Simulation summary

[GGA-PBEsol] Al2CuAg (space group P4mm, tetragonal), (110) face, 4.0-Å-thick slab (remark: doubtful: it includes the strain energy of another functional's geometry): surface formation energy = 1.2 J/m²
[GGA-PBE] Ga3Zr (space group I4/mmm, tetragonal): electronic density of states near the Fermi level (within about 0.4 eV) = 0.305 states/eV per atom